DFT results

## silicon (100) surface (2×1) whose dimers each carry one hydrogen atom and one OH group, with all the groups on the same side of the row, Al atom (bonded to 3 C, and to O of the surface) of intact adsorbed AlMe3, at a coverage of 0.85/nm²
r2SCAN+rVV10 results
remark: at best metastable, as a reacted form is lower
smallest bond length d(Al–C): 1.97 Å
length of the longest aluminum–carbon bond: 1.99 Å
d(Al–O_surf): 1.95 Å
vertical distance above the highest heavy atom of the adsorbate-free surface: 1.5 Å

## hydroxylated α-Al2O3(0001), with 15.3 bridging OH per nm², Al atom (in C2H6Al; bonded to 2 C, and to 2 O of the surface) of the adsorbed product of the step O-H* + AlMe3 → O-AlMe2* + CH4, coverage 0.73 per nm²
r2SCAN+rVV10 results
remark: the product may have lower forms
smallest bond length d(Al–C): 1.98 Å
length of the longest aluminum–carbon bond: 2.01 Å
distance from Al to the nearest surface O atom: 1.79 Å
length of the longest bond from aluminum to surface oxygen: 1.94 Å
vertical distance above the highest heavy atom of the adsorbate-free surface: 1.4 Å